DFT results

Calculations on substitutional H on the C site (H(C)) in 4H-SiC (4H structure, H off-center at the quasicubic C site, 1×10²⁰ defects per cm³ in the -1 charge state, ignoring scattering by free carriers) with r²SCAN + T-matrix and Boltzmann transport (remark: this method missed its lab check on dopants that give free carriers; the defect's scattering is probably a little low; rough, as a distortion around the defect is nearly unstable) yield a ⟨τ_ph-def⁻¹⟩ at 2 THz of 15 ns⁻¹, a ⟨τ_ph-def⁻¹⟩ at 3 THz of 520 ns⁻¹, a ⟨τ_ph-def⁻¹⟩ at 4 THz of 130 ns⁻¹, a ⟨τ_ph-def⁻¹⟩ at 6 THz of 160 ns⁻¹, a ⟨τ_ph-def⁻¹⟩ at 8 THz of 120 ns⁻¹ and a ⟨τ_ph-def⁻¹⟩ at 12 THz of 140 ns⁻¹.